{"formula": "tetragonal CoGeNi2", "sg": "P4/mmm", "xc": "SevenNet-l3i5 (machine-learned potential)", "bulk modulus [GPa]": 193}
{"formula": "rhombohedral At3Bi", "sg": "R-3", "xc": "r2SCAN+D3(BJ)", "bulk modulus [GPa]": 12}
{"formula": "monoclinic Al2BaO6Zr", "sg": "P21/c", "xc": "rigid-ion Morse (force field)", "bulk modulus [GPa]": 145}
{"formula": "tetragonal Se4SiZr", "sg": "I41/a", "xc": "SevenNet-l3i5 (machine-learned potential)", "bulk modulus [GPa]": 81}
{"formula": "tetragonal Co9CrV2", "sg": "P4/mmm", "xc": "DFT (r2SCAN)", "bulk modulus [GPa]": 282}
{"formula": "tetragonal BCoMgNi2", "sg": "P4/mmm", "xc": "DFT (PBEsol)", "bulk modulus [GPa]": 174}
{"formula": "tetragonal Al3CoPt2", "sg": "P4/mmm", "xc": "DFT (PBEsol)", "bulk modulus [GPa]": 202}
{"formula": "trigonal ordered Ge0.2Si0.8C", "sg": "P3m1", "xc": "PET-MAD-S 1.6 (machine-learned potential)", "bulk modulus [GPa]": 203}
{"formula": "rhombohedral Ga5N2PSb2", "sg": "R3m", "xc": "PET-MAD-S 1.6 (machine-learned potential)", "bulk modulus [GPa]": 73}
{"formula": "triclinic Ag2CuGeSe2Te2", "sg": "P1", "xc": "PET-MAD-S 1.6 (machine-learned potential)", "bulk modulus [GPa]": 26}
{"formula": "trigonal BaIrO6Rh", "sg": "P-31c", "xc": "MACE-MPA-0 (machine-learned potential)", "bulk modulus [GPa]": 82}
{"formula": "CsHg4Bi3", "sg": "P4/mmm", "xc": "PET-OMat-S (machine-learned potential)", "bulk modulus [GPa]": 31}
{"formula": "trigonal Fe2Ga3", "sg": "P-3m1", "xc": "DFT (PBEsol)", "bulk modulus [GPa]": 123}
{"formula": "orthorhombic Fe2MnNi2Pd", "sg": "Pmmm", "xc": "SevenNet-l3i5 (machine-learned potential)", "remark": "not the ground state", "bulk modulus [GPa]": 186}
{"formula": "hexagonal Ge2Mo", "sg": "P6222", "xc": "hybrid DFT (HSE06)", "bulk modulus [GPa]": 189}
{"formula": "tetragonal CMn2NiZn", "sg": "P4/mmm", "xc": "PET-OMat-S (machine-learned potential)", "bulk modulus [GPa]": 159}
{"formula": "Ti2WAl", "sg": "P4/mmm", "xc": "PET-MAD-S 1.6 (machine-learned potential)", "bulk modulus [GPa]": 140}
{"formula": "RbLiSnF6", "sg": "P312", "xc": "PET-MAD-S 1.6 (machine-learned potential)", "bulk modulus [GPa]": 29}
{"formula": "monoclinic HNaTe", "sg": "P21/m", "xc": "hybrid DFT (HSE06)", "bulk modulus [GPa]": 14}
{"formula": "tetragonal ordered Cs0.5Rb0.5H", "sg": "P4/mmm", "xc": "AM05", "bulk modulus [GPa]": 12}
{"formula": "IrNiCuAl", "sg": "Pmmm", "xc": "PET-OMat-S (machine-learned potential)", "bulk modulus [GPa]": 194}
{"formula": "SrPb2Te2Se", "sg": "Immm", "xc": "PET-OMat-S (machine-learned potential)", "bulk modulus [GPa]": 39}
{"formula": "hexagonal LiNbTe2", "sg": "P63/mmc", "xc": "DFT (r2SCAN)", "bulk modulus [GPa]": 54}
{"formula": "orthorhombic HgLi2Se4Si", "sg": "Pmn21", "xc": "PET-OMAD-S (machine-learned potential)", "bulk modulus [GPa]": 35}